Calculated properties

| Crystal | Space group | System | Method | Work function Φ [eV] |
|---|---|---|---|---|
| Th2CI3 | Ibam | (110) surface | r²SCAN | 3.33 |
| Zr12Tl3Sn(101) | Pmmm, no. 47 | - | r²SCAN | 3.89 |
| TiNb2C2(0001) | R-3m, no. 166 | - | GGA-PBEsol | 4.68 |
| Sc3TaRu4(213) | I4/mmm, no. 139 | - | r²SCAN | 3.60 |
| ZrNbSi | I4/mmm | (110) surface | GGA-PBEsol | 4.08 |
| Ni3RhZn4(110) | Pmmm, no. 47 | no spin | r²SCAN | 4.60 |
| Zr5Sb3O(11-22) | P6_3/mcm, no. 193 | - | r²SCAN | 3.74 |
| Y3HgS(203) | Pnma, no. 62 | - | r²SCAN | 3.23 |
| Sn2Te3(0001) | R-3m, no. 166 | - | r²SCAN+rVV10 | 4.94 |
| Co2TiGe | Fm-3m | (211) surface | r²SCAN | 3.90 |
| PdBi(10-12) | P6_3/mmc, no. 194 | - | r²SCAN | 4.45 |
| CaAg2Si2(112) | I4/mmm, no. 139 | - | r²SCAN | 4.23 |
| CrFe11Si4(10-11) | R-3m, no. 166 | - | r²SCAN | 4.21 |
| CsCl-type ScCd(110) | - | - | r²SCAN | 3.96 |
| YAu2Zn3(0001) | P6/mmm, no. 191 | - | r²SCAN | 3.62 |
| Zr4Ir(110) | I4/m, no. 87 | - | r²SCAN | 3.61 |
| Cs5Bi2(121) | Ibam, no. 72 | - | r²SCAN | 1.81 |
| antiperovskite Nd3PbN(110) | - | - | r²SCAN | 2.48 |
| Mg3HfIr4(211) | Im-3m, no. 229 | - | r²SCAN | 4.15 |
| BaInAs(111) | P4/nmm, no. 129 | - | r²SCAN+rVV10 | 3.64 |
| SmAuGa(101) | Pnma, no. 62 | - | r²SCAN | 3.13 |
| ReGe2(40-1) | C2/m, no. 12 | - | r²SCAN | 4.72 |
| KCu3Te3(10-11) | R-3, no. 148 | - | r²SCAN | 4.65 |
| Sr4Rh | Cmce | (010) surface | r²SCAN+rVV10 | 2.63 |
| YCoGa2(131) | Cmmm, no. 65 | - | r²SCAN+rVV10 | 4.09 |
| CaAc2Ge2(210) | P4/mbm, no. 127 | - | r²SCAN+rVV10 | 3.36 |
| H-phase Ti2AlN(10-10) | - | - | r²SCAN | 3.95 |
| La3ZnO(010) | Cmcm, no. 63 | - | r²SCAN | 2.86 |
| Cu3Se2S(100) | Cmcm, no. 63 | - | r²SCAN | 5.50 |
| Mg2PtSi2(110) | C2/m, no. 12 | - | r²SCAN | 3.49 |
| B2 FeCo(210) | - | - | r²SCAN | 4.34 |
| Tc3Co4Ge(112) | I4/mmm, no. 139 | - | r²SCAN | 4.40 |